BaSr2I6 [C2/c] | r2SCAN | volume: 46.9 Å³/atom
SmCrO3 [Pnma] | HSE06 (remark: 4f levels left out) | calculated band gap: 4.41 eV
Co₆H [No. 164] | r2SCAN | magnetic moment: 0.00 μB/atom
Li5Ni3Mn2O10 [P1] | r²SCAN+U | magnetic moment: 0.00 μB/atom
PKU-5 (Al4B6O15) | HSE06 | calculated least direct gap: 7.94 eV
In₃AuZr₄ (104) surface [No. 123] | r2SCAN | adsorption energy of F by r2SCAN: -2.587 eV
Zr₂Hf₃N₄ [No. 12], dilute Ca impurity | PBEsol | heat of solution of Ca: 0.86 eV | heat of solution of Ca at saturation: 0.86 eV | change of volume by one atom of Ca: 3.9 Å³
CuHg2GaSe4 [I-42m] | HSE06+D3 | magnetic moment: 0.00 μB/atom
Pt₈Cr [No. 139] | r2SCAN | formation energy: -0.17 eV/atom
Al₂LaGe₂ (0001) surface [No. 164] | r2SCAN | surface energy: 0.83 J/m2
BiNiPr [No. 216] | r2SCAN | density: 9.28 g/cm³ | energy above competing phases: 89 meV/atom
FeAl₂O₄ (iron aluminate) [No. 227] | r2SCAN | largest atomic moment: 3.24 μB | magnetisation: 0.00 T | lead of parallel spins over the best other order: -25 meV per magnetic atom